Sc2Zn2Sn, film with its surfaces parallel to the (100) planes, roughly 10 angstroms thick, using the ordered phase's crystallographic axes, outermost scandium atoms replaced by yttrium by r²SCAN => work function 3.26 eV